Calculations on Ca₂InPt (Amm2, #38) with r2SCAN meta-GGA yield a resistivity times mean free path along worst axis of 31.7 ×10⁻¹⁶ Ω m².

With HSE06 hybrid DFT, we obtain for Cs₃O₆Rh₂ (R3̄, #148) a theoretical band gap of 0.43 eV.

Calculations on Co₂NiP (I4̄, #82) with r2SCAN meta-GGA yield a magnetic moment of 0.28 μB per atom.

Calculations on Mg₂NiPt (Cmmm, #65) with r2SCAN meta-GGA yield an electrons per atom (filled shells, Ni 3d) of 9.1, a band centre from the Fermi level (filled shells, Ni 3d) of -1.41 eV, an electrons per atom (filled shells, Pt 5d) of 9.4 and a band centre from the Fermi level (filled shells, Pt 5d) of -3.62 eV.